Q: What does PBEsol+SOC give for a 2D sheet of PbAt$_2$ (2L, parallel, top-layer At over bottom-layer Pb)?
A: The CBM depth below vacuum is 4.34 eV.

Q: What does DFT (LDA) give for a 2D sheet of MgCaSbI (bilayer, 180° twist, I on top of I)?
A: The CBM depth below vacuum is 3.95 eV.

Q: What does DFT (LDA) give for a sheet of WSTe (two layers, parallel, S over W) (remark: doubtful)?
A: The CBM depth below vacuum is 3.28 eV.

Task: estimate the HSE12 result for a 2D sheet of In$_2$Ca$_2$S$_5$ (remark: doubtful: the run may have ended in a false, metastable or unconverged electronic or spin state).
Answer: CBM depth below vacuum 4.20 eV